{"formula": "AlInMgSe4", "sg": "I-4", "case": "+0.5% (110) biaxial strain", "xc": "r²SCAN", "c lattice constant [Å]": 11.00, "density [g/cm^3]": 4.135, "mean nearest-neighbour distance [Å]": 2.455, "minimum first-shell coordination distance d_min of In [Å]": 2.603, "distance from indium to the furthest atom in its first coordination sphere [Å]": 2.607, "lattice strain perpendicular to the (110) planes [%]": -0.368}
{"formula": "half-Heusler AsIrTi", "sg": "F-43m", "xc": "LDA", "lowest optical-branch frequency at the BZ center (negative for an imaginary mode) [cm^-1]": 209.0}
{"formula": "Au4Pd3", "sg": "I4/mmm", "xc": "PBEsol+DMFT", "max. long-lived d moment (PM state) [μB]": 0.036, "highest instantaneous on-site magnetic moment of the d electrons [μB]": 0.645, "quasiparticle mass renormalisation": 1.051}
{"formula": "MgCd2SSe2", "sg": "P3m1", "xc": "r²SCAN", "lowest optical-branch frequency at the BZ center (negative for an imaginary mode) [cm^-1]": 58.92}